DFT results

Q: What does PBE give for a neutral O interstitial in MgZnO2 in R-3m (under -1.6% of biaxial strain in the (0001) plane ({111} on the underlying cubic axes), 28-atom cell)?
A: The maximum change in position of a host atom is 0.624 Å.

Task: estimate the PBE result for neutral hydrogen in an interstitial position in willemite-II silicon nitride (28-atom simulation cell).
Answer: maximum change in position of a host atom 0.091 Å

Q: What does PBE+D3(BJ) give for a neutral native zirconium interstitial in ZrPCl in P3m1 ((0001)-oriented, in-plane biaxial strain of +0.8%, supercell size 27 atoms)?
A: The maximum change in position of a host atom is 0.216 Å.

Q: What does PBE+D3(BJ) give for a neutral H interstitial in Hf3ZrS8 in P-3m1 (36-atom cell)?
A: The maximum change in position of a host atom is 0.119 Å.

Task: estimate the r2SCAN result for a neutral native oxygen interstitial in rutile titanium dioxide in P4_2/mnm (24-atom simulation cell).
Answer: maximum change in position of a host atom 0.546 Å

Q: What does PBE give for a neutral oxygen vacancy (4-fold site) in NaLiCu2O4 in P-1 (24-atom simulation cell)?
A: The maximum change in position of a host atom is 0.317 Å.

Task: estimate the r2SCAN result for a neutral boron vacancy in AlBNSb in P3m1 (36-atom simulation cell).
Answer: maximum change in position of a host atom 0.258 Å

Task: estimate the r2SCAN result for a neutral Li interstitial in γ-MgH2 in Pbcn (24-atom cell).
Answer: maximum change in position of a host atom 0.254 Å

Task: estimate the PBE result for a neutral native selenium interstitial in Se (selenium) in P3_121 ((0001)-oriented, in-plane biaxial strain of -0.8%, supercell size 27 atoms).
Answer: maximum change in position of a host atom 1.104 Å

Task: estimate the PBEsol result for a neutral native phosphorus interstitial in CsMn2P2 in I4/mmm (25-atom simulation cell).
Answer: maximum change in position of a host atom 2.542 Å

Q: What does PBEsol give for a neutral native aluminum interstitial in AlAs (aluminum arsenide) (54-atom simulation cell)?
A: The maximum change in position of a host atom is 0.133 Å.

Q: What does PBEsol give for a neutral boron vacancy (9-fold site) in MoFe2B4 in Immm (35-atom simulation cell)?
A: The maximum change in position of a host atom is 0.089 Å.

Q: What does PBE give for a neutral Li interstitial in YSc2N3 in C2/m (24-atom cell)?
A: The maximum change in position of a host atom is 0.206 Å.

Task: estimate the LDA result for a neutral native nickel interstitial in Co3NiSi8 in I4/mmm (24-atom simulation cell).
Answer: maximum change in position of a host atom 0.121 Å

Q: What does PBEsol give for neutral lithium in an interstitial position in ordered Sn0.0625Ge0.0625Si0.875 in P-42m (32-atom simulation cell)?
A: The maximum change in position of a host atom is 0.072 Å.

Task: estimate the rev-vdW-DF2 result for neutral hydrogen in an interstitial position in 2H graphite (carbon) (36-atom simulation cell).
Answer: maximum change in position of a host atom 0.268 Å